* InAl₃P₂SbAs in Cm, #8, +2% biaxial strain in the (100) plane, other dimensions held: DFT (PBEsol) hole mass (harmonic mean over directions) 0.208 m_e, energy relative to the unstrained cell 9.295 meV/atom, mean in-plane stress, positive in tension 3.082 GPa
* baddeleyite-type hafnium oxide, +3% shear strain between [010] and [001]: r2SCAN meta-GGA (remark: doubtful) hole mass (harmonic mean over directions) 2.579 m_e
* CdCrRh₂ in P4/mmm, #123: HSE06 hybrid DFT (remark: doubtful: a missing or small moment may come from starting with too little spin, or none) volume 14.2 Å³ per atom
* MgSc2Ge2 in P4/mbm, +2.25% shear strain between [001] and [110]: r2SCAN meta-GGA calculated band gap 0.00 eV
* Nb₃Co₂PtSi₃ in P3m1, #156: r2SCAN meta-GGA density of states within about 0.2 eV of the Fermi level 0.372 states/eV per atom, spin polarisation near the Fermi level 93.72 %, largest spin moment on one atom 0.930 μB
* FrCsAu6Se4 in C2/m: DFT (PBEsol) hole mass (harmonic mean over directions) 0.432 m_e
* C₂Br₆Zn in P2₁/c, #14, at 2 GPa: DFT-LDA mean electron mass 0.65 electron masses
* In₃Ga₃NP₄As in P1, #1, +0.75% biaxial strain in the (010) plane: r2SCAN meta-GGA calculated band gap 0.58 eV